DFT results

According to DFT (r2SCAN), CuAu-ordered Ga0.5Al0.5N (space group P-4m2) (at 12 GPa) has a mean atomic volume of 10 Å^3/atom.
At the MS0 level, L12 Pd3Pt (space group Pm-3m) shows a formation enthalpy of 0.0 eV per atom.
At the DFT-PBEsol level, monoclinic GaIn3TeSeS2 (space group Pm) (remark: doubtful: it relaxed to a cell whose proportions differ from the given one's by over 8%) shows a mean atomic volume of 25 Å^3/atom.
According to DFT (r2SCAN), cubic Fe4TiSc (space group F-43m) (remark: doubtful) has a mean atomic volume of 14 Å^3/atom.
At the DFT-PBEsol level, monoclinic Sn3Ge3S4Te2 (space group Cm) shows an arithmetic mean of the Voigt and Reuss shear moduli of 21.08 GPa, a Hill Young's modulus E_H of 53.14 GPa, a max. Γ phonon freq. (computed cell) of 234.7 cm^-1, a Hill-averaged Poisson ratio of 0.260, a longitudinal sound velocity v_l (polycrystalline) of 3.437 km/s and a speed of sound (shear waves, polycrystal) of 1.957 km/s.
According to TPSS, Ni2Ga2Al (space group P-3m1) (-1% biaxial strain in the (0001) plane) has a near-Fermi-level density of states (DOS, window half-width ≈ 0.2 eV) of 0.268 states/eV per atom.
At the r2SCAN+SOC level, Ti5MoAl2C4 (space group P3m1) shows a mean atomic volume of 13 Å^3/atom.
According to hybrid DFT (HSE06), rhombohedral BiCaBaAsO6 (space group R3) (on the lattice of BaCaBiSbO6) has a calculated band-gap energy of 2.7 eV.